r2SCAN run on Al2Zn2O5 in R3m finished: net moment = 0.00 μB/atom
revTPSS run on ZrPd in Cmcm finished: net moment = 0.00 μB/atom
r2SCANh run on ilmenite-type sodium bismuthate finished: net moment = 0.00 μB/atom
r2SCAN run on NbZrTe4 in C2/m (remark: the magnetic order is undecided) finished: net moment = 0.00 μB/atom
r2SCAN run on MgTm2C in R-3m (remark: 4f moments left out; the magnetic order is undecided) finished: net moment = 0.15 μB/atom
r2SCAN+rVV10 run on lead-tin yellow type I (Pb2SnO4) in P42/mbc finished: net moment = 0.00 μB/atom
HSE06 run on ZrBa6O8 in Fm-3m finished: net moment = 0.00 μB/atom
r2SCAN run on Sc3O4Cl in Cmcm finished: net moment = 0.00 μB/atom
r2SCAN+rVV10 run on InHgBa in Imm2 finished: net moment = 0.00 μB/atom
r2SCAN run on Al4CON2 in Pmn21 finished: net moment = 0.00 μB/atom
r2SCAN+rVV10 run on pavonite (Bi3AgS5) finished: net moment = 0.00 μB/atom
r2SCAN run on V3LaO9 in P21/m finished: net moment = 0.00 μB/atom
PBEsol run on Sc3Cu4Si4 in Immm finished: net moment = 0.00 μB/atom
r2SCAN+U run on copper metavanadate (CuV2O6) in P-1 (remark: the magnetic order is undecided) finished: net moment = 0.00 μB/atom
r2SCAN run on Zn4MgSe5 in I-4 finished: net moment = 0.00 μB/atom
r2SCAN+U run on Fe8Co3ZnO16 in P1 finished: net moment = 0.68 μB/atom
r2SCAN+U run on Ti2GaIn3O10 in P21 finished: net moment = 0.00 μB/atom
r2SCAN0 run on dysprosium niobate (DyNbO4) in C2/c (remark: 4f moments left out) finished: net moment = 0.00 μB/atom
r2SCAN run on phenacite (beryllium silicate) finished: net moment = 0.00 μB/atom
r2SCAN+U run on CaMg14MnO16 in P4/mmm finished: net moment = 0.00 μB/atom
r2SCAN+U run on Bi2Sn3Te6 in R-3m finished: net moment = 0.00 μB/atom
r2SCAN+U run on CoLi2GeO4 in Pc finished: net moment = 0.00 μB/atom
r2SCAN run on CrTi4Te2 in I4/mcm finished: net moment = 0.00 μB/atom
HSE06 run on Cu2AgSbS4 in I-42m finished: net moment = 0.00 μB/atom
r2SCAN run on Cu4Ho3Ge4 in Immm (remark: 4f moments left out) finished: net moment = 0.00 μB/atom
r2SCAN+rVV10 run on HfH2S in R3m finished: net moment = 0.00 μB/atom
r2SCAN+rVV10 run on ThGdKTe6 in Amm2 finished: net moment = 0.00 μB/atom
r2SCAN run on CsCl-type CoSc finished: net moment = 0.00 μB/atom
r2SCAN+rVV10 run on NiNbP in Pnma finished: net moment = 0.00 μB/atom
r2SCAN+rVV10 run on TlAsO2 in Cc finished: net moment = 0.00 μB/atom
r2SCAN run on CdBeGe2Sb4 in I-4 finished: net moment = 0.00 μB/atom
r2SCAN run on SnY3Se2 in P-3m1 finished: net moment = 0.00 μB/atom